1. Tl2Nb4O11 (C2/c): r²SCAN+rVV10 formation energy per atom -2.61 eV/atom
2. O8Si3Sr2 (P-1, No. 2): HSE06 hybrid DFT formation energy per atom -3.05 eV/atom